Task: estimate the RPBE//r2SCAN+rVV10 result for the removal of one surface atom as NH3(g) on H/β-Si3N4(0001) (reconstructed, no other adsorbates, H coverage 18.7 nm⁻²) (periodic surface cell, 1.50 nm² in area) (remark: not checked against measurements; a rebuilt layer, which a real surface needn't reach; an upper bound).
Answer: removal energy (at the easiest site found, with any ligands taken from the surface) 0.93 eV

Task: estimate the HSE06 on r2SCAN geometries result for an O atom (bonded to 1 In and 3 Zn; 2.91 Å from the defect) (the higher in coupling of 2 such) at an O vacancy holding two H (charge 0; as two H on metals; the missing O was bonded to 4 Zn; nearest metals Zn at 1.7 Å, Zn at 2.0 Å, Zn at 2.5 Å, Zn at 3.1 Å and Zn at 3.4 Å) in amorphous In-Zn oxide (In:Zn = 1:3) (remark: such values missed their lab check; a learned potential made the glass; includes a lasting rearrangement of the glass).
Answer: quadrupole coupling C_Q of ¹⁷O 2.30 MHz